Simulation summary

Task: estimate the LAK on r2SCAN geometries result for an O atom (bonded to 2 Ga and 2 Zn; 3.93 Å from the defect) at an O vacancy (charge +2; the missing O was bonded to 2 In, 1 Ga and 1 Zn; nearest metals In at 2.3 Å, Zn at 2.5 Å, In at 3.0 Å, Ga at 3.3 Å and Ga at 3.4 Å) in non-crystalline InGaZnO4 formed by cooling at 270 kelvin per picosecond (remark: such values missed their lab check; a learned potential made the glass; includes a lasting rearrangement of the glass).
Answer: ¹⁷O C_Q 3.21 MHz